Calculated properties

PBE0-D3(BJ)/SMD//B3LYP-D4 predicts that the HF2⁻/NH4⁺-driven aqueous cleavage of the Si-O bond in the SiO_xN_y model cluster Si(NH2)3-OSiH3 (extra explicit H2O: 3, etchant: 1 mol/L, preassociated, mechanism: associative) (remark: this method missed its lab check) has a G_rel of the 3rd intermediate (adduct, T = 25 °C, zero at isolated reactants) of -39.8 kJ/mol, a Gibbs free energy of TS4 (Si–O cleavage and H transfer) relative to the separated reactants at 25 °C of 15.2 kJ/mol and a ΔG(separated reactants → product complex) at 25 °C of -30.4 kJ/mol.
DFT-r2SCAN predicts that an O atom (bonded to 1 In and 2 Ga; 2.72 Å from the defect) at an O vacancy holding one H (charge -1; as H on metal; the missing O was bonded to 1 In, 1 Ga and 1 Zn; nearest metals Zn at 2.2 Å, Ga at 2.2 Å, In at 2.5 Å, Ga at 2.8 Å and Zn at 3.1 Å) in a-InGaZnO (In:Ga:Zn = 1:4:1) (remark: such values missed their lab check; a learned potential made the glass; it may ionize in a larger cell; metals trap two of the electrons, and in HSE06 such forms are almost never as stable as charge +1) has a ¹⁷O C_Q of 4.79 MHz and a η_Q of 0.56.